Computed values

formula & symmetry & method & elastic modulus C44 [GPa] & Poisson's ratio (Voigt–Reuss–Hill average) & speed of sound (longitudinal, polycrystalline) [km s⁻¹] & transverse wave speed cT in a polycrystalline solid [km s⁻¹] & elastic Debye temperature θD [K] \\
\hline
O6 Ra2 W1 Zn1 & Fm-3m & GGA-PBEsol & 84.91 & 0.332 & 4.608 & 2.309 & 321.4 \\
Cl6 Cs2 Na1 Rh1 & Fm-3m & GGA-PBEsol & 11.83 & 0.268 & 3.312 & 1.865 & 207.4 \\
Cr1 Ru1 V1 Zr1 & P4mm & MACE-MPA-0 (machine-learned potential) & 45.82 & 0.343 & 5.650 & 2.765 & 375.4 \\
W4Nb2C3Si3 & P3m1 & PET-MAD-S 1.6 (machine-learned potential) & 170.0 & 0.284 & 5.935 & 3.258 & 460.5 \\